Computed values

r²SCAN gives an O atom (bonded to 3 In and 1 Ga at 2.06 to 2.26 Å) in non-crystalline In–Ga–Zn oxide with [In]:[Ga]:[Zn] = 3:2:1 (defect-free, melt-quenched sample 4) (remark: such values missed their lab check; a learned potential made the glass) a quadrupole coupling C_Q of ¹⁷O of -2.58 MHz and a field-gradient asymmetry η of 0.67.
r²SCAN gives an O atom (bonded to 1 In and 2 Ga; 3.92 Å from the defect) at interstitial H (charge +1; as a hydroxyl; nearest metals Ga at 2.4 Å, In at 2.8 Å, Ga at 2.8 Å, In at 3.0 Å and Ga at 3.1 Å) in amorphous In-Ga-O with In:Ga = 1:2 (remark: such values missed their lab check; a learned potential made the glass) a quadrupole coupling C_Q of ¹⁷O of 4.68 MHz and a field-gradient asymmetry η of 0.21.
r²SCAN gives an O atom (bonded to 2 Ga and 1 Zn; 3.92 Å from the defect) at interstitial H (charge +1; as a hydroxyl; nearest metals Zn at 2.4 Å, Zn at 2.5 Å, Ga at 2.6 Å, Zn at 2.7 Å and Ga at 3.0 Å) in amorphous Ga-Zn oxide (Ga:Zn = 2:1) (remark: such values missed their lab check; a learned potential made the glass; includes a lasting rearrangement of the glass) a quadrupole coupling C_Q of ¹⁷O of 5.51 MHz and a field-gradient asymmetry η of 0.12.
r²SCAN gives an O atom (bonded to 1 In, 1 Ga and 1 Zn at 1.82 to 2.12 Å) in amorphous In-Ga-Zn oxide (In:Ga:Zn = 1:4:1) (defect-free, quenched sample 6) (remark: such values missed their lab check; a learned potential made the glass; the sign means little, as η is near 1) a quadrupole coupling C_Q of ¹⁷O of -4.36 MHz and a field-gradient asymmetry η of 0.91.
LAK on r2SCAN geometries gives an O atom (bonded to 2 Ga and 1 Zn; 3.51 Å from the defect) at interstitial H (charge -1; as H on metal; nearest metals In at 1.7 Å, Ga at 1.8 Å, Ga at 2.5 Å, Zn at 3.1 Å and Ga at 3.4 Å) in non-crystalline In–Ga–Zn oxide with [In]:[Ga]:[Zn] = 1:2:1 (remark: such values missed their lab check; a learned potential made the glass; usually not the lowest form at this charge; includes a lasting rearrangement of the glass) a quadrupole coupling C_Q of ¹⁷O of 5.68 MHz.
r²SCAN gives an O atom (bonded to 1 Ga and 2 Zn at 1.82 to 1.93 Å) in non-crystalline In–Ga–Zn oxide with [In]:[Ga]:[Zn] = 2:1:3 (defect-free, melt-quenched sample 5) (remark: such values missed their lab check; a learned potential made the glass) a quadrupole coupling C_Q of ¹⁷O of 4.82 MHz and a field-gradient asymmetry η of 0.69.
HSE06 on r2SCAN geometries gives an O atom (bonded to 2 In and 1 Ga at 1.79 to 2.14 Å) in amorphous In-Ga oxide (In:Ga = 1:1) (defect-free, quenched sample 5) (remark: such values missed their lab check; a learned potential made the glass) a quadrupole coupling C_Q of ¹⁷O of 5.32 MHz.
r²SCAN gives an O atom (bonded to 2 Ga and 1 Zn; 2.58 Å from the defect) at an O vacancy (charge +2; the missing O was bonded to 2 Ga and 1 Zn; nearest metals Ga at 1.8 Å, Zn at 2.4 Å, Ga at 2.5 Å, Ga at 3.2 Å and Ga at 3.5 Å) in amorphous Ga-Zn-O with Ga:Zn = 5:1 (remark: such values missed their lab check; a learned potential made the glass) a quadrupole coupling C_Q of ¹⁷O of 4.47 MHz and a field-gradient asymmetry η of 0.48.
HSE06 on r2SCAN geometries predicts that an O atom (bonded to 2 In and 2 Zn; 3.17 Å from the defect) at an O vacancy holding two H (charge 0; as two H on metals; the missing O was bonded to 4 In; nearest metals In at 1.7 Å, In at 2.4 Å, In at 2.4 Å, In at 2.8 Å and Zn at 3.7 Å) in amorphous In-Zn oxide (In:Zn = 2:1) (remark: such values missed their lab check; a learned potential made the glass; includes a lasting rearrangement of the glass) has a quadrupole coupling C_Q of ¹⁷O of 1.99 MHz.
r²SCAN predicts that an O atom (bonded to 1 In and 3 Zn at 1.92 to 2.22 Å) in amorphous In-Zn-O with In:Zn = 1:2 (defect-free, melt-quenched sample 6) (remark: such values missed their lab check; a learned potential made the glass) has a quadrupole coupling C_Q of ¹⁷O of -2.05 MHz and a field-gradient asymmetry η of 0.19.
r²SCAN gives an O atom (bonded to 2 Ga and 1 Zn at 1.86 to 2.02 Å) in amorphous Ga-Zn oxide (Ga:Zn = 1:1) (defect-free, quenched sample 8) (remark: such values missed their lab check; a learned potential made the glass) a quadrupole coupling C_Q of ¹⁷O of 4.61 MHz and a field-gradient asymmetry η of 0.77.
r²SCAN gives an O atom (bonded to 3 In and 1 Zn; 2.92 Å from the defect) at an O vacancy with one H 2.8 Å away (charge -1; as H on metal; the missing O was bonded to 2 In and 1 Zn; the metals nearest to the vacant site are In at 1.8 Å, Zn at 1.9 Å, In at 2.5 Å, Zn at 2.7 Å and In at 3.6 Å) in amorphous In-Zn-O with In:Zn = 5:1 (remark: such values missed their lab check; a learned potential made the glass; it may ionize in a larger cell; metals trap two of the electrons, and in HSE06 such forms are almost never as stable as charge +1) a quadrupole coupling C_Q of ¹⁷O of -2.54 MHz and a field-gradient asymmetry η of 0.74.
r²SCAN predicts that an O atom (bonded to 2 In and 1 Ga at 1.87 to 2.13 Å) in non-crystalline In–Ga–Zn oxide with [In]:[Ga]:[Zn] = 3:1:1 (defect-free, melt-quenched sample 7) (remark: such values missed their lab check; a learned potential made the glass) has a quadrupole coupling C_Q of ¹⁷O of 3.95 MHz and a field-gradient asymmetry η of 0.43.
LAK on r2SCAN geometries gives an O atom (neighbours Ga at 1.85 Å (which has 5 O), Ga at 1.88 Å (5 O), Ga at 1.94 Å (4 O); 2.62 Å from the defect) at an O vacancy (charge 0; the missing O was bonded to 3 Ga; nearest metals Ga at 1.5 Å, Ga at 1.6 Å, Ga at 2.1 Å, Ga at 3.3 Å and Ga at 3.4 Å) in amorphous In-Ga-O with In:Ga = 1:5 (remark: such values missed their lab check; a learned potential made the glass) a quadrupole coupling C_Q of ¹⁷O of 5.57 MHz and a field-gradient asymmetry η of 0.46.
HSE06 on r2SCAN geometries predicts that an O atom (bonded to 3 In; to 4 In without the defect; 2.14 Å from the defect) at interstitial H (charge -1; as a hydroxyl; nearest metals In at 2.5 Å, In at 2.5 Å, In at 2.8 Å, In at 3.0 Å and In at 3.3 Å) in amorphous In-Ga-O with In:Ga = 3:1 (remark: such values missed their lab check; a learned potential made the glass; it may ionize in a larger cell; metals trap two of the electrons, and in HSE06 such forms are almost never as stable as charge +1; includes a lasting rearrangement of the glass) has a quadrupole coupling C_Q of ¹⁷O of 4.30 MHz.
LAK on r2SCAN geometries predicts that an O atom (neighbours Ga at 1.91 Å (which has 4 O), Zn at 2.02 Å (4 O), Zn at 2.15 Å (4 O), In at 2.18 Å (5 O); 2.38 Å from the defect) at an O vacancy (charge +2; the missing O was bonded to 1 In, 1 Ga and 2 Zn; nearest metals Ga at 2.1 Å, Zn at 2.4 Å, In at 2.6 Å, Zn at 2.8 Å and In at 3.1 Å) in non-crystalline In–Ga–Zn oxide with [In]:[Ga]:[Zn] = 2:1:2 (remark: such values missed their lab check; a learned potential made the glass; includes a lasting rearrangement of the glass) has a quadrupole coupling C_Q of ¹⁷O of -1.93 MHz and a field-gradient asymmetry η of 0.67.